DFT results

[r2SCAN+rVV10] α-cristobalite SiO2(101) with 4.9 single silanols per nm², band of the antisymmetric C-H stretch of CH3 bonded to C (12 modes per cell) at the reacting site after the step O-H* + Hf(OiPr)4 → O-Hf(OiPr)3* + iPrOH, 1.6 nm² cell (remark: not checked against measurements; the product may have lower forms): infrared intensity per cell for polarization perpendicular to the surface = 71 km/mol
[r2SCAN+rVV10//rev-vdW-DF2] the reaction Ru(CH3C(O)CHC(CH2)O)(acac)2* → Ru(acac)2* + CH3C(O)CHC(CH2)O* on Ru(10-11), acac: acetylacetonate (remark: the same calculation in rev-vdW-DF2 missed its lab check; close to its periodic image, so may depend on the cell's size): activation energy from the adsorbed reactant = 1.15 eV
[optB88-vdW//rev-vdW-DF2] H transfer from adsorbed HCOOH to the surface, leaving adsorbed HCOO, on Ir(211) already bearing 1.6 MeCp ligands per square nanometer, lateral cell area: 1.82 nm² (remark: not checked against measurements): ΔE of reaction with adsorbates at infinite separation = -1.21 eV
[RPBE] Mo (space group Im-3m, no. 229), ordered substitutional alloy with Ag occupying 1/16 of the Mo sites, charge-neutral Mo15Ag cell with Pm-3m symmetry: mean lattice parameter ⟨a⟩ (host-cell basis) = 3.184 Å
[HISS] Zr_Al defect near the interface between amorphous ZrO2 and the amorphous Al2O3 beneath it, 1.0 Å into the amorphous Al2O3 from interface 1, at a site bonded to 5 O, Fermi level at the VBM of amorphous ZrO2, against hcp Zr and fcc Al (remark: one site in one model; a hybrid's energy for a metal is a doubtful reference; not checked against measurements): defect formation energy in charge state +1 = -4.97 eV, defect formation energy in charge state 0 = 0.48 eV
[PBEsol on r2SCAN geometries] interstitially incorporated P in amorphous Ru72B28, initially placed in the largest voids and relaxed, averaged over sites (remark: not checked against measurements; a learned potential made the glass): E_sol (ref. bulk P) = -0.98 eV
[PBEsol] Ti substituting for Rh at the Σ3 (111)[1-10] symmetric tilt grain boundary in RhAl with the CsCl structure, one segregated atom for every 0.61 nm² of boundary (remark: not checked against measurements; the fracture surfaces are metastable): solute-induced change in the work of separation per solute atom in the Rice-Wang model, solute staying where cleavage leaves it (negative = embrittling) = -0.33 eV
[ωB97M-V/SMD//B3LYP-D4] aqueous cleavage of the Ge-Ge bond of Ge(OH)2-Ge on an edge of a ten-atom cage cut from germanium and capped with H, as on a (100) face (a cluster model of germanium) by HF2⁻, associative pathway, 3 additional explicit waters, etchant concentration 1 mol/L (remark: this method missed its lab check): electronic energy ΔE of the prereaction complex referenced to the free reactants = -52.4 kJ/mol, ΔE_elec of TS1 (Ge–F formation, H transfer) vs. separated reactants = -27.3 kJ/mol, Eel(INT1, adduct) − Eel(separated reactants) = -42.2 kJ/mol, electronic energy of the second transition state relative to the separated reactants, Ge-Ge breaks and H transfer = 39.6 kJ/mol, relative electronic energy of the second intermediate (bond cleaved, new group at the center, separated reactants set to zero) = 29.1 kJ/mol, E(TS3) − E(separated reactants) for the step with 2 H transfers = 58.6 kJ/mol
[r²SCAN] amorphous 3:2:1 indium-gallium-zinc oxide, O atom (neighbours Zn at 1.86 Å (which has 4 O), In at 2.07 Å (5 O), In at 2.09 Å (5 O); 1.98 Å from the defect) at an O vacancy (charge +2; the missing O was bonded to 2 In, 1 Ga and 1 Zn; nearest metals In at 2.5 Å, Zn at 2.5 Å, In at 2.6 Å, Ga at 3.1 Å and Ga at 3.1 Å) (remark: not checked against measurements; a learned potential made the glass; without the cell's charged background, about 0.2 eV higher per unit of positive charge; with the core hole its sign may differ): initial-state ΔBE(O 1s) vs. the O mean in the defect-free film = -0.23 eV, O 1s BE shift (initial state only, same atom, defective minus pristine) = -0.56 eV
[rev-vdW-DF2//r2SCAN+rVV10] FeF3(01-12) (5-fold-coordinated site), reaction Fe* + 3 F* + 2 SiCl4(g) → Fe vacancy + FeFCl2(g) + 2 SiFCl3(g) at a top Fe atom (originally bonded to 5 F), A = 1.33 nm² per surface cell (remark: r2SCAN+rVV10 missed its lab check on which materials etch): ΔE_rxn per atom removed (overall reaction) = 2.24 eV
[transition-state theory with Eckart tunneling on ωB97M-V//ωB97X-D3(BJ)] the gas-phase ligand exchange SnHCl3 + SiH4 → SnH2Cl2 + SiH3Cl (remark: not checked against measurements): log10 of the fraction of collisions leading to reaction at 100 °C (high-pressure limit) = -23.8, log10 of the fraction of collisions leading to reaction at 200 °C (high-pressure limit) = -19.5, log10 of the fraction of collisions leading to reaction at 300 °C (high-pressure limit) = -16.8, log10 of the fraction of collisions leading to reaction at 400 °C (high-pressure limit) = -14.8
[DD-PBE0 on HSE06 geometries] monoclinic HfO2 (space group P21/c), Sn on Hf's site next to interstitial O, charge +1, spin 1/2, about C1 symmetry: total spin population on the Hf atoms = -0.02 electrons, total spin population on the O atoms = 1.02 electrons, total spin population on the Sn atoms = 0.00 electrons
[r2SCAN with a full core hole] amorphous 2:1:3 indium-gallium-zinc oxide, O atom (neighbours Zn at 1.86 Å (which has 3 O), In at 2.15 Å (6 O), In at 2.17 Å (6 O), In at 2.31 Å (5 O); 2.54 Å from the defect) at an O vacancy (charge 0; the missing O was bonded to 2 In, 1 Ga and 1 Zn; nearest metals Ga at 1.7 Å, In at 2.1 Å, In at 2.4 Å, Zn at 2.7 Å and Zn at 2.9 Å), spectrum broadened by 1 eV, photon energies calibrated using the experimental ZnO peak (remark: not checked against measurements; a learned potential made the glass; it may ionize in a larger cell): oxygen K-edge photoabsorption cross section at peak 1 of 3 = 1.15 Mb, maximum cross-section σ_max of O K-edge absorption peak 2 of 3 = 0.58 Mb, maximum cross-section of the 3rd of 3 peaks in the O K-edge absorption spectrum = 0.60 Mb
[rev-vdW-DF2] bare tetragonal SrTiO3(001), SrO-ended, ordered monolayer of the carboxylic acid C13H26O2 (R-COOH → RCOO* + H*, R = dodecyl, H* on a surface anion), coverage 4.95 molecules nm⁻², 3 per surface cell (remark: this kind of calculation missed its lab check; includes a rearrangement of the surface): coating thickness t (highest atom of the surface before coating to highest atom of the monolayer, H ignored) = 15.8 Å
[RPBE at r2SCAN's lattice] hexagonal La2O3 (space group P-3m1), Si on La's site next to a vacancy of La, charge -2, C1 but nearly Cs symmetry: ⟨d(Si–O)⟩ over 4 O neighbors of the defect Si = 1.669 Å
[PBEsol] cubic Al-Sc compound Al3Sc (space group Pm-3m, no. 221), gallium atoms randomly occupying aluminum lattice sites, Al-site fraction 33%, overall site fraction 25.0/100: r.m.s. atomic displacement √⟨u²⟩ relative to the lattice sites = 0.03 Å, greatest principal strain in any simulation cell with respect to the perfect crystal of equal volume, uncertain by ≤2 points = 0.1 %
[r²SCAN] PbZrO3 (space group Pbam), Zn on Pb's site, on the 4g site with 4 O neighbours at a mean 2.50 Å: unpaired electron count at charge +1 = 1, unpaired electron count at charge 0 = 0.0, unpaired electron count at charge -2 = 0.0
[r2SCAN+rVV10] hydroxylated monoclinic ZrO2(001), with 7.5 bridging OH per nm², after replacing 7.5 OH per nm² by Br, 1.07 nm² cell: N_broken (back bonds, per cell) = 0
[r²SCAN] amorphous indium zinc oxide with an atomic In:Zn ratio of 5:1, O atom (bonded to 2 In and 2 Zn; 3.53 Å from the defect) at an O vacancy holding two H (charge +2; as one H on metal and a hydroxyl; the missing O was bonded to 3 In; nearest metals In at 2.0 Å, In at 2.1 Å, In at 2.3 Å, Zn at 3.4 Å and In at 3.6 Å) (remark: not checked against measurements; a learned potential made the glass; without the cell's charged background, about 0.2 eV higher per unit of positive charge; with the core hole its sign may differ): initial-state ΔBE(O 1s) vs. the O mean in the defect-free film = -0.02 eV, O 1s BE shift (initial state only, same atom, defective minus pristine) = 0.02 eV
[r2SCAN+rVV10] GaF3(01-12) at its sixfold site, reaction Ga* + 3 F* + 3 SiBr4(g) → Ga vacancy + GaBr3(g) + 3 SiFBr3(g) at a top Ga atom (originally bonded to 6 F), 2.01 nm² cell (remark: this method missed its lab check on which materials etch): ΔE_rxn per atom removed (overall reaction) = 1.46 eV
[r²SCAN] amorphous 3:1:1 indium-gallium-zinc oxide, O atom (neighbours Ga at 1.89 Å (which has 4 O), Zn at 2.08 Å (4 O), In at 2.15 Å (5 O), In at 2.18 Å (6 O); 2.64 Å from the defect) at an O vacancy holding one H (charge +1; as H on metal; the missing O was bonded to 2 In and 2 Zn; nearest metals Zn at 1.7 Å, Zn at 1.8 Å, In at 2.5 Å, In at 2.7 Å and Zn at 3.6 Å) (remark: not checked against measurements; a learned potential made the glass; without the cell's charged background, about 0.2 eV higher per unit of positive charge; with the core hole its sign may differ): initial-state ΔBE(O 1s) vs. the O mean in the defect-free film = 0.54 eV, O 1s BE shift (initial state only, same atom, defective minus pristine) = 0.44 eV
[HISS] ordered Hf0.5Zr0.5O2 (space group Pc, no. 7), antimony on the hafnium site, total magnetic moment 1 μB for q = -2 and 0 μB for q = -3, metastable configuration at q = -3 (remark: one charge is never the lowest (negative U); the same atoms are lower as another defect; such barriers missed their lab check, and real ones can be far lower): ΔEb for electron capture, q = -2 (classical, from potential energy curves along the configuration coordinate) = 0.15 eV
[RPBE ΔSCF on r2SCAN+rVV10 geometries] clean Co(0001) surface, surface Co atom (bonded to 9 Co, and to Al and Cl of the adsorbate; 0.1 Å above the adsorbate-free surface's top heavy atom) beside the adsorbed product of the step AlCl3 → AlCl2* + Cl*, adsorbed at a surface density of 1.19 × 10¹⁴ per cm² (remark: its lab check passed, but had no case like this; the product may have lower forms; about the mean of a spin-split line): Co 2p3/2 binding energy shift relative to the substrate peak = -0.21 eV
[r²SCAN] hexagonal molybdenum phosphide MoP (space group P-6m2, no. 187), WC-type, (0001)[2-1-10] shear, other stress components relaxed (remark: past the first instability in r2SCAN): true shear stress τ at γ = 24.5% = 27.3 GPa, true shear stress τ at γ = 28% = 27.7 GPa, true shear stress τ at γ = 31.5% = 27.0 GPa